HSE06-D3(BJ)//r²SCAN+rVV10 predicts that the etch step (*Si)2(*SiCl)SiCl + H2O(g) + H2O(g) → (*Si)2(*SiCl)Si(OH) + HCl(g) + H2O(g) (H2O replacing Cl, with a second H2O as the proton's relay) on Si(100)-(2×1), with one Cl on each dimer atom (1.18 nm² cell) (remark: not checked against measurements) has a coadsorption energy E_coads of both reactant molecules (negative = bound) of -0.43 eV, a ΔE_rxn with reactants and products at infinite separation of 0.22 eV, a final-state energy relative to the separated reactants (products still adsorbed) of -0.54 eV and a desorption energy E_des of both gas-phase products of 0.76 eV.